Calculated properties

r2SCAN predicts that RhTi3B4 in Pmmm has a volume of 10.1 Å³/atom.

r²SCAN+rVV10 gives Cu3AsS4 in Pmn21 a density-of-states mass of the electrons of 0.16 mₑ, an electron mass in the lightest direction of 0.18 mₑ, an electron mass in the heaviest direction of 0.26 mₑ, an electrons' distance to the next band at their edge of 0.31 eV, a density-of-states mass of the holes of 1.15 mₑ and a hole mass in the lightest direction of 0.62 mₑ.

r²SCAN+rVV10 predicts that InBN in Pca2_1 has a least plasma energy over polarisations of 1.75 eV, a share of sunlight that a flat surface absorbs of 35 %, a plasmonic quality −ε1/ε2 at 633 nm of 1.63 and a reflectance at 633 nm of 65 %.

r2SCAN predicts that AlBe2Ir in Fm-3m has a share of sunlight that a flat surface absorbs of 30 %, a plasmonic quality −ε1/ε2 at 633 nm of 1.68, a reflectance at 633 nm of 74 %, a transmittance of daylight through a film 10 nm thick of 55 %, a contrast of the reflectance between polarisations at 633 nm of 0 points and a ratio of the second-greatest to the greatest of the three principal plasma energies of 1.